Relaxed structures from a DFT study of the reaction Ge-O-H* + Sn(NMe2)4 → Ge-O-Sn(NMe2)3* + HNMe2 (next cycle's ligand exchange; following O-H* + GeCl4 → O-GeCl3* + HCl and then O-GeCl3* + H2O → O-GeCl2(OH)* + HCl and then O-GeCl2(OH)* + H2O → O-GeCl(OH)2* + HCl and then O-GeCl(OH)2* + H2O → O-Ge(OH)3* + HCl; the grafted Ge is bonded to one O of the surface) on α-cristobalite SiO2(101) with 4.9 single silanols per nm²

They can include metastable forms, forms that only their symmetry keeps from distorting, and reference structures, such as a clean host or a free molecule. Many lattices were held, and may come from another functional. Learned potentials proposed many of the starting structures, and made any amorphous part.

A slab (6 C, 1 Ge, 35 H, 3 N, 67 O, 32 Si and 1 Sn atoms), relaxed in r2SCAN+rVV10 with the first 40 atoms held:
145
Lattice="12.8567 0 0 -2.0524 12.6918 0 0 0 27.5" pbc="T T F"
H 7.08 2.814 6
H 3.353 5.987 6
H -0.375 9.16 6
H 8.755 12.333 6
H 1.73 0.184 6.474
H 10.859 3.357 6.474
H 7.132 6.53 6.474
H 3.405 9.703 6.474
O 5.86 1.102 7.332
O 2.133 4.275 7.332
O 11.262 7.448 7.332
O 7.535 10.621 7.332
Si 6.589 2.542 7.355
Si 2.862 5.715 7.355
Si -0.866 8.888 7.355
Si 8.264 12.061 7.355
Si 2.254 0.294 7.843
O 9.266 0.518 7.774
Si 11.383 3.467 7.843
O 5.539 3.691 7.774
Si 7.656 6.64 7.843
O 1.812 6.864 7.774
Si 3.929 9.813 7.843
O 10.942 10.037 7.774
O 0 2.816 7.898
O 9.129 5.989 7.898
O 5.402 9.162 7.898
O 1.675 12.335 7.898
Si 5.232 0.017 8.345
O 2.383 1.84 8.29
Si 1.505 3.19 8.345
O 11.512 5.013 8.29
Si 10.634 6.363 8.345
O 7.785 8.186 8.29
Si 6.907 9.536 8.345
O 4.058 11.358 8.29
O 7.806 2.577 8.414
O 4.078 5.75 8.414
O 0.351 8.923 8.414
O 9.48 12.096 8.414
Si 5.383 4.897 8.845
Si 9.105 1.719 8.852
O 10.411 2.671 8.866
O 6.681 5.855 8.862
Si 1.651 8.065 8.856
O 2.951 9.025 8.865
Si 10.775 11.236 8.851
O -0.773 12.188 8.87
O 1.555 3.805 9.835
O 10.692 7.024 9.812
O 6.938 10.213 9.808
O 5.174 0.581 9.864
O 5.234 4.323 10.343
O 10.531 10.65 10.335
O 8.893 1.158 10.352
O 1.481 7.479 10.353
O 9.306 5.297 11.193
O 5.446 8.576 11.187
Si 6.275 9.963 11.25
O 0.192 2.13 11.333
Si 0.928 3.568 11.299
Si 10.041 6.737 11.252
Si 4.629 0.465 11.382
O -0.13 4.756 11.593
O 8.98 7.904 11.593
O 5.281 11.174 11.631
O 1.765 11.778 11.627
O 3.675 1.725 11.719
Si 5.767 4.61 11.845
Si 9.47 1.343 11.856
Si 1.974 7.682 11.885
Si 11.071 10.794 11.852
O 10.939 0.699 11.97
O -0.315 10.146 11.961
O 7.219 3.956 12.099
O 3.457 7.077 12.114
O 5.909 6.188 12.156
O 9.595 2.902 12.265
Si 4.995 7.509 12.326
O 2.077 9.244 12.275
O -1.631 12.342 12.288
O 5.901 0.556 12.382
Si 12.462 1.043 12.386
O 2.086 3.675 12.423
Si 8.774 4.288 12.352
O 11.202 6.766 12.379
O 7.451 9.933 12.36
Si 1.156 10.556 12.505
Si -0.343 5.885 12.735
Si 8.745 9.037 12.727
Si 3.455 2.908 12.814
O 4.704 3.927 12.837
O 0.936 6.87 12.83
O 10.039 10.003 12.826
Si 5.111 12.319 12.76
O 8.476 0.559 12.862
O 8.997 5.007 13.801
O 5.224 8.189 13.792
O -0.264 1.66 13.881
H 6.137 8.164 14.12
O 8.344 8.311 14.133
O 1.106 10.856 14.082
H 9.897 4.952 14.158
O -0.696 5.158 14.153
O 4.782 11.643 14.211
O 3.272 2.349 14.321
H -0.286 4.301 14.327
H 8.67 7.41 14.263
H 4.926 10.693 14.309
H 0.197 1.092 14.524
H -1.074 8.446 14.538
H 4.008 1.792 14.674
H 2.15 1.22 14.998
H 3.345 12.519 15.039
H 2.126 7.271 15.195
O 4.594 0.321 15.295
O 1.792 0.372 15.351
H 2.631 8.956 15.438
H 10.982 10.666 15.382
Ge 1.117 11.972 15.449
H 10.588 7.51 15.462
C -1.291 8.009 15.528
H -0.549 7.232 15.728
C 2.611 7.965 15.902
H 3.652 7.636 16.022
H 9.661 9.802 16.185
C 10.7 10.135 16.308
N -1.304 8.993 16.595
O 1.19 11.092 16.913
H 10.729 10.856 17.131
H 1.352 5.96 17.223
N 1.954 8.013 17.195
Sn 0.465 9.325 17.515
C 1.874 6.714 17.838
H 2.887 6.333 18.032
H 1.358 6.794 18.798
H 10.965 9.475 19.374
N 0.203 9.447 19.504
H 2.264 9.62 19.88
C -1.091 9.88 19.999
H -1.196 10.978 20.035
C 1.312 9.978 20.281
H 1.339 11.079 20.3
H -1.241 9.503 21.02
H 1.233 9.63 21.32

A slab (6 C, 1 Ge, 35 H, 3 N, 67 O, 32 Si and 1 Sn atoms), relaxed in r2SCAN+rVV10 with the first 40 atoms held:
145
Lattice="12.8567 0 0 -2.0524 12.6918 0 0 0 27.5" pbc="T T F"
H 7.08 2.814 6
H 3.353 5.987 6
H -0.375 9.16 6
H 8.755 12.333 6
H 1.73 0.184 6.474
H 10.859 3.357 6.474
H 7.132 6.53 6.474
H 3.405 9.703 6.474
O 5.86 1.102 7.332
O 2.133 4.275 7.332
O 11.262 7.448 7.332
O 7.535 10.621 7.332
Si 6.589 2.542 7.355
Si 2.862 5.715 7.355
Si -0.866 8.888 7.355
Si 8.264 12.061 7.355
Si 2.254 0.294 7.843
O 9.266 0.518 7.774
Si 11.383 3.467 7.843
O 5.539 3.691 7.774
Si 7.656 6.64 7.843
O 1.812 6.864 7.774
Si 3.929 9.813 7.843
O 10.942 10.037 7.774
O 0 2.816 7.898
O 9.129 5.989 7.898
O 5.402 9.162 7.898
O 1.675 12.335 7.898
Si 5.232 0.017 8.345
O 2.383 1.84 8.29
Si 1.505 3.19 8.345
O 11.512 5.013 8.29
Si 10.634 6.363 8.345
O 7.785 8.186 8.29
Si 6.907 9.536 8.345
O 4.058 11.358 8.29
O 7.806 2.577 8.414
O 4.078 5.75 8.414
O 0.351 8.923 8.414
O 9.48 12.096 8.414
Si 5.383 4.897 8.844
Si 9.105 1.719 8.852
O 10.411 2.671 8.867
O 6.681 5.855 8.862
Si 1.651 8.065 8.856
O 2.951 9.025 8.865
Si 10.775 11.236 8.851
O -0.773 12.188 8.87
O 1.557 3.803 9.835
O 10.691 7.024 9.813
O 6.938 10.215 9.807
O 5.173 0.58 9.865
O 5.233 4.322 10.342
O 10.533 10.651 10.336
O 8.894 1.159 10.353
O 1.48 7.479 10.353
O 9.304 5.295 11.192
O 5.442 8.577 11.18
Si 6.272 9.963 11.247
O 0.191 2.127 11.331
Si 0.927 3.565 11.298
Si 10.041 6.735 11.252
Si 4.627 0.463 11.383
O -0.132 4.753 11.589
O 8.979 7.901 11.594
O 5.278 11.174 11.628
O 1.762 11.777 11.627
O 3.675 1.725 11.72
Si 5.765 4.611 11.844
Si 9.468 1.344 11.858
Si 1.972 7.68 11.885
Si 11.067 10.793 11.856
O 10.937 0.701 11.975
O -0.318 10.147 11.971
O 7.216 3.957 12.101
O 3.456 7.078 12.115
O 5.908 6.19 12.152
O 9.591 2.902 12.269
Si 4.994 7.511 12.322
O 2.073 9.242 12.276
O -1.636 12.342 12.293
O 5.898 0.553 12.384
Si 12.461 1.043 12.388
O 2.083 3.672 12.425
Si 8.771 4.289 12.353
O 11.202 6.761 12.379
O 7.446 9.931 12.357
Si 1.155 10.556 12.509
Si -0.344 5.879 12.733
Si 8.739 9.034 12.726
Si 3.454 2.908 12.815
O 4.7 3.931 12.835
O 0.936 6.864 12.83
O 10.032 10.002 12.826
Si 5.109 12.317 12.76
O 8.473 0.558 12.862
O 8.993 5.012 13.8
O 5.228 8.194 13.785
O -0.26 1.664 13.881
O -0.696 5.147 14.149
H 6.143 8.174 14.108
O 8.332 8.307 14.13
O 1.114 10.859 14.086
H 9.893 4.958 14.157
O 4.784 11.637 14.21
O 3.275 2.35 14.322
H -0.291 4.287 14.317
H 8.647 7.402 14.255
H 4.921 10.686 14.303
H -0.949 8.562 14.436
H 0.198 1.097 14.525
H 4.013 1.795 14.674
H 2.157 1.219 15.008
H 3.352 12.52 15.044
H 2.238 7.302 15.168
O 4.602 0.323 15.3
H 10.66 7.598 15.25
H 11.046 10.726 15.339
O 1.801 0.372 15.362
C -1.218 8.079 15.39
H 2.697 8.993 15.455
Ge 1.128 11.971 15.456
H -0.495 7.283 15.588
C 2.681 7.995 15.904
H 3.722 7.685 16.059
H 9.704 9.835 16.071
C 10.739 10.162 16.236
N -1.275 9.007 16.504
O 1.208 11.086 16.918
H 1.407 5.946 17.137
H 10.745 10.852 17.085
N 1.972 8.008 17.17
Sn 0.472 9.308 17.476
C 1.891 6.696 17.786
H 2.902 6.328 18.012
H 1.336 6.748 18.726
H 10.916 9.376 19.273
N 0.15 9.362 19.458
H 2.197 9.528 19.901
C -1.162 9.761 19.936
H -1.281 10.854 20.017
C 1.23 9.85 20.298
H 1.245 10.948 20.39
H -1.335 9.339 20.936
H 1.129 9.434 21.31

A slab (6 C, 1 Ge, 35 H, 3 N, 67 O, 32 Si and 1 Sn atoms), relaxed in r2SCAN+rVV10 with the first 40 atoms held:
145
Lattice="12.8567 0 0 -2.0524 12.6918 0 0 0 27.5" pbc="T T F"
H 7.08 2.814 6
H 3.353 5.987 6
H -0.375 9.16 6
H 8.755 12.333 6
H 1.73 0.184 6.474
H 10.859 3.357 6.474
H 7.132 6.53 6.474
H 3.405 9.703 6.474
O 5.86 1.102 7.332
O 2.133 4.275 7.332
O 11.262 7.448 7.332
O 7.535 10.621 7.332
Si 6.589 2.542 7.355
Si 2.862 5.715 7.355
Si -0.866 8.888 7.355
Si 8.264 12.061 7.355
Si 2.254 0.294 7.843
O 9.266 0.518 7.774
Si 11.383 3.467 7.843
O 5.539 3.691 7.774
Si 7.656 6.64 7.843
O 1.812 6.864 7.774
Si 3.929 9.813 7.843
O 10.942 10.037 7.774
O 0 2.816 7.898
O 9.129 5.989 7.898
O 5.402 9.162 7.898
O 1.675 12.335 7.898
Si 5.232 0.017 8.345
O 2.383 1.84 8.29
Si 1.505 3.19 8.345
O 11.512 5.013 8.29
Si 10.634 6.363 8.345
O 7.785 8.186 8.29
Si 6.907 9.536 8.345
O 4.058 11.358 8.29
O 7.806 2.577 8.414
O 4.078 5.75 8.414
O 0.351 8.923 8.414
O 9.48 12.096 8.414
Si 5.383 4.898 8.844
Si 10.774 11.237 8.85
Si 9.104 1.719 8.852
O 10.411 2.67 8.867
O 6.682 5.855 8.863
Si 1.65 8.063 8.857
O 2.951 9.022 8.866
O -0.773 12.187 8.87
O 1.561 3.797 9.839
O 10.692 7.02 9.814
O 6.936 10.2 9.817
O 5.202 0.606 9.854
O 5.233 4.327 10.344
O 1.467 7.47 10.35
O 10.519 10.656 10.333
O 8.88 1.156 10.35
O 9.314 5.276 11.189
O 5.455 8.548 11.193
O 0.173 2.112 11.303
Si 0.924 3.544 11.296
Si 10.044 6.72 11.252
Si 6.282 9.936 11.262
Si 4.63 0.434 11.355
O 1.773 11.731 11.497
O -0.124 4.737 11.596
O 8.977 7.88 11.597
O 3.661 1.676 11.721
O 5.283 11.14 11.655
Si 5.764 4.596 11.849
Si 11.065 10.793 11.848
Si 9.449 1.328 11.858
Si 1.961 7.663 11.883
O -0.319 10.148 11.937
O 10.917 0.677 11.965
O 7.219 3.948 12.099
O 3.446 7.06 12.096
O 5.893 6.168 12.194
O 9.587 2.884 12.275
Si 4.979 7.493 12.333
O 2.065 9.226 12.27
O -1.648 12.34 12.299
O 5.867 0.5 12.398
Si 12.438 1.039 12.37
O 2.078 3.621 12.43
Si 8.775 4.276 12.352
O 11.204 6.751 12.379
O 7.455 9.897 12.377
Si 1.164 10.559 12.441
Si -0.348 5.863 12.74
Si 8.759 9.011 12.735
Si 3.458 2.866 12.808
O 4.704 3.885 12.826
O 0.933 6.847 12.838
O 10.048 9.987 12.822
Si 5.097 12.287 12.78
O 8.448 0.55 12.863
O 9 4.999 13.799
O 5.179 8.186 13.797
O 12.558 1.693 13.851
O 1.16 10.966 13.987
H 9.906 4.953 14.145
O -0.724 5.116 14.142
H 6.076 8.142 14.158
O 8.415 8.287 14.155
O 4.783 11.621 14.239
O 3.29 2.316 14.324
H -0.34 4.243 14.295
H 8.709 7.37 14.253
H 4.872 10.662 14.312
H 0.178 1.14 14.498
H 4.015 1.779 14.715
H 11.493 8.321 14.769
H 2.121 1.252 14.925
H 9.838 11.891 15.111
H 3.248 12.446 15.154
O 1.718 0.422 15.273
H 0.253 8.787 15.346
Ge 0.993 11.964 15.421
O 4.525 0.24 15.495
H -0.312 7.126 15.559
C -0.623 8.177 15.578
H 9.622 10.204 15.62
C 9.497 11.243 15.936
H 8.42 11.426 16.07
H 9.695 7.871 16.551
O 0.75 10.944 16.778
H 12.485 0.899 16.928
N -1.144 8.505 16.892
C 10.54 7.731 17.248
N 10.203 11.486 17.179
H 10.788 6.659 17.256
Sn -1.005 10.397 17.584
C 12.128 0.157 17.659
H 11.073 0.38 17.876
H 10.189 7.993 18.251
H 12.698 0.294 18.582
H 1.398 10.293 19.367
N -0.661 10.664 19.548
H 10.154 10.865 20.006
C 0.591 10.172 20.095
H 0.546 9.11 20.39
C 11.083 10.523 20.47
H 10.933 9.485 20.814
H 0.858 10.752 20.989
H -1.599 11.139 21.363

A slab (6 C, 1 Ge, 35 H, 3 N, 67 O, 32 Si and 1 Sn atoms), relaxed in r2SCAN+rVV10 with the first 40 atoms held:
145
Lattice="12.8567 0 0 -2.0524 12.6918 0 0 0 27.5" pbc="T T F"
H 7.08 2.814 6
H 3.353 5.987 6
H -0.375 9.16 6
H 8.755 12.333 6
H 1.73 0.184 6.474
H 10.859 3.357 6.474
H 7.132 6.53 6.474
H 3.405 9.703 6.474
O 5.86 1.102 7.332
O 2.133 4.275 7.332
O 11.262 7.448 7.332
O 7.535 10.621 7.332
Si 6.589 2.542 7.355
Si 2.862 5.715 7.355
Si -0.866 8.888 7.355
Si 8.264 12.061 7.355
Si 2.254 0.294 7.843
O 9.266 0.518 7.774
Si 11.383 3.467 7.843
O 5.539 3.691 7.774
Si 7.656 6.64 7.843
O 1.812 6.864 7.774
Si 3.929 9.813 7.843
O 10.942 10.037 7.774
O 0 2.816 7.898
O 9.129 5.989 7.898
O 5.402 9.162 7.898
O 1.675 12.335 7.898
Si 5.232 0.017 8.345
O 2.383 1.84 8.29
Si 1.505 3.19 8.345
O 11.512 5.013 8.29
Si 10.634 6.363 8.345
O 7.785 8.186 8.29
Si 6.907 9.536 8.345
O 4.058 11.358 8.29
O 7.806 2.577 8.414
O 4.078 5.75 8.414
O 0.351 8.923 8.414
O 9.48 12.096 8.414
Si 9.103 1.718 8.846
Si 10.778 11.24 8.848
O 10.409 2.671 8.867
Si 5.38 4.894 8.851
O 6.681 5.851 8.865
Si 1.65 8.064 8.853
O 2.953 9.02 8.868
O -0.771 12.19 8.869
O 5.24 0.634 9.84
O 1.566 3.818 9.829
O 10.66 7.001 9.829
O 6.931 10.181 9.822
O 8.884 1.122 10.329
O 1.445 7.473 10.344
O 10.557 10.672 10.343
O 5.208 4.323 10.351
O 0.173 2.11 11.244
Si 4.653 0.398 11.324
Si 0.929 3.54 11.28
O 9.292 5.301 11.274
Si 10.043 6.733 11.294
O 5.503 8.515 11.259
Si 6.306 9.922 11.282
O 1.839 11.661 11.362
O -0.115 4.727 11.612
O 3.623 1.589 11.695
O 9.008 7.914 11.667
O 5.297 11.119 11.666
Si 9.456 1.308 11.829
Si 5.739 4.525 11.87
Si 1.976 7.639 11.865
Si -1.745 10.836 11.851
O 10.924 0.647 11.955
O 3.455 7.015 12.025
O -0.276 10.183 11.972
O 7.203 3.879 12.072
O 9.599 2.866 12.221
Si 12.44 1.073 12.34
O 5.859 6.088 12.267
O 2.098 9.196 12.277
O -1.62 12.382 12.311
O 5.857 0.454 12.404
O 2.083 3.569 12.414
Si 8.747 4.234 12.371
O 11.232 6.75 12.393
Si 4.981 7.438 12.357
O 7.495 9.927 12.375
Si 1.241 10.561 12.389
O 8.456 0.543 12.843
Si 3.433 2.764 12.799
O 4.7 3.758 12.836
Si -0.326 5.857 12.754
O 0.958 6.839 12.84
Si 8.807 9.074 12.781
O 10.102 10.044 12.84
Si 5.106 12.261 12.799
O 12.563 1.809 13.779
O 8.896 4.832 13.872
O 5.216 8.034 13.854
O 1.319 11.102 13.89
H 4.907 8.927 14.053
H -0.392 4.192 14.224
O -0.655 5.122 14.173
H 9.789 5.054 14.167
O 4.887 11.543 14.231
O 3.334 2.16 14.306
O 8.62 8.478 14.278
H 7.779 8.035 14.445
H 12.312 1.245 14.579
H 2.536 1.679 14.592
H 8.081 12.504 14.641
H 4.232 11.987 14.811
H -1.071 10.077 14.945
H 9.309 11.263 14.93
H 4.674 0.998 15.102
C 8.74 12.067 15.402
O 4.879 0.15 15.542
Ge 1.377 11.847 15.462
O 1.972 0.133 15.607
H 10.333 1.989 15.738
H 10.392 9.247 15.664
C -1.424 9.542 15.832
N 11.7 0.415 15.914
H -0.823 8.627 15.923
H 8.102 11.636 16.185
C 10.956 1.526 16.514
O 1.519 10.663 16.727
H 11.641 2.289 16.893
Sn -1.544 12.383 16.887
N -1.242 10.36 17.038
H 0.594 10.411 16.989
H 10.291 1.209 17.329
H 10.017 9.438 18.125
C 11.081 9.697 18.225
H 3.012 0.008 18.439
H -1.225 8.764 18.395
H 2.685 1.744 18.642
N 0.965 0.47 18.683
C 2.373 0.734 18.949
H -1.646 10.334 19.104
H 11.887 1.129 19.193
H 0.244 2.426 19.164
C 0.077 1.363 19.401
H 2.562 0.637 20.027
H 0.231 1.241 20.482

A slab (6 C, 1 Ge, 35 H, 3 N, 67 O, 32 Si and 1 Sn atoms), relaxed in r2SCAN+rVV10 with the first 40 atoms held:
145
Lattice="12.8567 0 0 -2.0524 12.6918 0 0 0 27.5" pbc="T T F"
H 7.08 2.814 6
H 3.353 5.987 6
H -0.375 9.16 6
H 8.755 12.333 6
H 1.73 0.184 6.474
H 10.859 3.357 6.474
H 7.132 6.53 6.474
H 3.405 9.703 6.474
O 5.86 1.102 7.332
O 2.133 4.275 7.332
O 11.262 7.448 7.332
O 7.535 10.621 7.332
Si 6.589 2.542 7.355
Si 2.862 5.715 7.355
Si -0.866 8.888 7.355
Si 8.264 12.061 7.355
Si 2.254 0.294 7.843
O 9.266 0.518 7.774
Si 11.383 3.467 7.843
O 5.539 3.691 7.774
Si 7.656 6.64 7.843
O 1.812 6.864 7.774
Si 3.929 9.813 7.843
O 10.942 10.037 7.774
O 0 2.816 7.898
O 9.129 5.989 7.898
O 5.402 9.162 7.898
O 1.675 12.335 7.898
Si 5.232 0.017 8.345
O 2.383 1.84 8.29
Si 1.505 3.19 8.345
O 11.512 5.013 8.29
Si 10.634 6.363 8.345
O 7.785 8.186 8.29
Si 6.907 9.536 8.345
O 4.058 11.358 8.29
O 7.806 2.577 8.414
O 4.078 5.75 8.414
O 0.351 8.923 8.414
O 9.48 12.096 8.414
Si 9.102 1.72 8.846
Si 5.382 4.896 8.85
O 10.411 2.668 8.87
O 6.682 5.854 8.864
Si 1.649 8.06 8.851
O 2.95 9.021 8.868
Si 10.779 11.24 8.856
O -0.771 12.19 8.869
O 1.551 3.805 9.835
O 10.694 7.019 9.816
O 6.937 10.193 9.821
O 5.208 0.616 9.85
O 8.847 1.153 10.335
O 1.454 7.424 10.324
O 5.228 4.332 10.353
O 10.567 10.686 10.361
O 9.306 5.282 11.191
O 5.458 8.529 11.193
Si 4.62 0.45 11.347
O 0.199 2.117 11.323
Si 0.938 3.556 11.305
Si 10.043 6.721 11.252
Si 6.276 9.922 11.261
O 1.751 11.749 11.461
O -0.124 4.743 11.609
O 8.975 7.885 11.593
O 3.662 1.69 11.718
O 5.272 11.124 11.653
Si 9.438 1.329 11.829
Si 1.956 7.648 11.847
O 10.901 0.669 11.903
Si 5.744 4.58 11.87
Si 11.065 10.843 11.895
O 7.21 3.946 12.111
O 3.435 7.04 12.078
O 2.074 9.224 12.147
O -0.322 10.209 12.075
O 5.88 6.154 12.223
O 9.577 2.881 12.257
Si 8.766 4.273 12.346
Si 4.963 7.479 12.33
O 5.856 0.479 12.398
Si 12.394 1.091 12.391
O 2.097 3.657 12.422
O 11.194 6.754 12.389
O 7.443 9.89 12.385
Si 1.218 10.563 12.428
O -1.703 12.377 12.388
Si -0.345 5.875 12.745
Si 8.755 9.011 12.731
O 8.444 0.553 12.847
Si 3.437 2.846 12.848
O 0.921 6.88 12.832
O 10.032 10.001 12.83
Si 5.096 12.282 12.767
O 4.701 3.86 12.852
O 12.387 1.832 13.823
O 9.012 4.982 13.8
O 5.133 8.19 13.792
O 1.439 10.904 13.975
H 9.934 4.966 14.103
O -0.701 5.148 14.163
H 8.682 7.352 14.224
H 6.028 8.166 14.157
O 8.433 8.284 14.159
O 4.852 11.626 14.245
O 3.202 2.282 14.327
H -0.365 4.246 14.271
H 4.765 10.664 14.276
H 12.155 1.267 14.625
H 3.849 1.678 14.739
H 7.93 12.464 14.66
H 9.263 11.303 14.751
H -1.218 9.872 15.117
H 3.375 12.567 15.142
C 8.655 11.997 15.337
O 4.614 0.256 15.524
Ge 1.258 11.763 15.482
O -0.269 12.597 15.486
H 10.156 9.213 15.836
N 11.558 0.339 15.937
H 10.115 1.856 15.958
C 11.216 9.428 16.024
H 8.086 11.423 16.084
H -1.126 8.473 16.193
C 10.767 1.331 16.667
O 1.399 10.665 16.835
Sn -1.651 12.332 16.855
H 11.426 2.064 17.14
H 0.487 10.389 17.098
N -1.422 10.302 17.18
H 10.125 0.882 17.439
H 2.744 1.325 17.694
H 9.746 9.578 18.287
N 0.812 0.87 18.395
C 10.828 9.752 18.388
C 2.202 1.229 18.638
H 11.294 8.786 18.623
H 2.24 2.205 19.14
H 10.997 10.419 19.238
H 2.734 0.503 19.272
H 11.852 0.486 19.392
C 0.029 0.773 19.613
H -0.002 1.751 20.113
H 0.436 0.049 20.338
